self-trapped holes (a peroxide at charge +2) in amorphous Ga-Zn oxide (Ga:Zn = 1:2), charge +2, as a peroxide ion, with O bonded to Ga at 1.99 Å, Zn at 2.01 Å, and O bonded to Zn at 2.05 Å, Zn at 2.18 Å, Zn at 2.19 Å
functional: DFT-r2SCAN
remark: a learned potential made the glass; the holes would rather be in the valence band
bond distance R_O–O: 1.487 Å
highest harmonic vibrational frequency of the defect atoms (host fixed): 835 1/cm
average net Bader charge on that O: -0.71 e

monoclinic ZrO2 in P21/c, Ga on Zr's site next to N on O's site, in its lowest form at each charge
functional: DD-r2SCAN
remark: the supercell may bias an open shell's anisotropy; not checked against measurements
sensitivity of the defect formation energy to biaxial tensile strain in the (001) plane, charge state +3, electron chemical potential at the VBM: -65 meV/%
strain sensitivity of the charged-state formation energy at the VBM, q = +3, uniaxial tensile stress along [100], signed per unit tensile strain: 11 meV/%

short-circuited TiN(111)/Pca2_1-Hf₀.₅Zr₀.₅O₂(001)/TiN(111) heterostructure with each electrode terminated by its Ti plane, 8 cation planes thick, ordered alloy, at -1% biaxial strain, rock-salt TiN strained to fit the film, abrupt single-domain model, polarization counted from cubic fluorite
functional: PBEsol with a finer k-mesh on r2SCAN+rVV10 geometries
remark: the same calculation in r2SCAN+rVV10 missed its lab check; includes any change in the interface's bonding
electron barrier change ΔΦ_n upon polarization switching (away from the electrode minus toward it): -0.05 eV

bare monoclinic HfO2(001), C atom (in C10H30N5Ta; bonded to 3 H and N; one of 10 alike) of reacted Ta(NMe2)5 (split into C8H24N4Ta (on Hf and O) and C2H6N (on Hf)), coverage 0.95 per nm²
functional: r2SCAN ΔSCF on r2SCAN+rVV10 geometries
remark: not checked against measurements; the surface is metastable, as it has a lower form; includes a rearrangement of the slab; other products may be lower
C 1s binding energy shift with respect to C bonded to 3 H and N in gaseous pentakis(dimethylamido)tantalum: -0.08 eV
initial-state part of the C 1s shift (relative to C bonded to 3 H and N in gaseous Ta(NMe2)5): 1.19 eV
final-state (screening) part of the C 1s shift (relative to C bonded to 3 H and N in gaseous Ta(NMe2)5): -1.27 eV

C–O cleavage step CO(a) → C(a) + O(a) on the Mo(321) facet precovered by CO at a surface density of 9.0 per nm², 1.11 nm² cell
functional: optB88-vdW//rev-vdW-DF2
remark: the same calculation in rev-vdW-DF2 missed its lab check on clean surfaces' barriers; the layer has a lower arrangement that the search missed; the surface itself rearranges; counts from the reactant's rearranged layer; the search may have missed a lower arrangement of the layer; any barrier to entering the layer is left out; no saddle was found on the path
energy of the highest point on the proposed path relative to the gas-phase reactant: -1.26 eV

an adlayer of OH on Al-terminated Ni2Al3(10-11), 1.21 nm² cell
functional: rev-vdW-DF2
Φ at 9.9 adsorbates per nm²: 3.56 eV
adsorbate Bader charge, averaged over the adlayer, at 9.9 adsorbates/nm²: -0.89 e

Cu in Fm-3m, randomly placed Mo atoms on Cu sites, 2.9 per 100 lattice sites, begun with parallel moments, atoms at rest, averaged over directions, two spin channels in parallel
functional: r2SCAN + Kubo-Greenwood on PBEsol geometries
remark: over 15% unsure, as the sampled cells differ; spin mixing could raise it; this functional tends to overestimate metals' moments; relaxed without spin
residual electrical resistivity: 40.4 micro-ohm cm
residual resistivity per unit defect concentration: 14 μΩ cm per % of sites

Rh(EtCp)(cod) adsorbed on Rh(211) precovered with 7.9 O per nm², 1.78 nm² cell, cod: 1,5-cyclooctadiene
functional: r2SCAN+rVV10//rev-vdW-DF2
remark: the same calculation in rev-vdW-DF2 missed its lab check on clean surfaces; the slab's lower magnetic state isn't used
adsorption energy (negative values indicate binding): -1.88 eV

reactant complex of the gas-phase oxygen transfer Rh(MeCp) + N2O → RhO(MeCp) + N2, triplet
functional: PW6B95-D3(BJ)//ωB97X-D3(BJ)
remark: not checked against measurements
H − H(separated reactants) at 298 K: -74.1 kJ mol⁻¹

Ir in No. 225, (111) cleavage with Hf replacing Ir atoms at the fracture plane, 3.91 Hf per nm² or 1 per 4 primitive cells of the plane, neutral cell, cut between atomic planes 2.22 Å apart
functional: PBEsol on rescaled r2SCAN geometries
remark: the same calculation in r2SCAN missed its lab check
change in relaxed ideal work of fracture per Hf atom (energy at the new surface minus that in the bulk, negative if embrittling): -0.16 eV
relative change in relaxed work of separation with respect to the pure crystal: -1.9 %

single Ta atom adsorbed on Co(0001) at a biaxial strain of −1.5%
functional: transition-state theory on r2SCAN+rVV10 with RPBE's prefactor
remark: not checked against measurements
hopping rate per path in the easiest direction at 25 °C: 6.9e+08 s⁻¹
hopping rate per path in the easiest direction at 100 °C: 3.4e+09 s⁻¹
hopping rate per path in the easiest direction at 250 °C: 2.1e+10 s⁻¹
hopping rate per path in the easiest direction at 400 °C: 5.9e+10 s⁻¹

amorphous In-Ga oxide (In:Ga = 3:1), In atom (neighbours O at 2.09, 2.14, 2.21, 2.24 and 2.28 Å; H at 1.84 Å; nearest metal Ga at 3.09 Å; 1.84 Å from the defect) at an O vacancy holding two H (charge 0; as two H on metals; the missing O was bonded to 3 In and 1 Ga; nearest metals In at 2.1 Å, Ga at 2.2 Å, In at 2.3 Å, In at 2.4 Å and In at 3.3 Å)
functional: r2SCAN ΔSCF
remark: not checked against measurements; a learned potential made the glass
In 3d BE shift vs. mean In BE of the defect-free film: -0.34 eV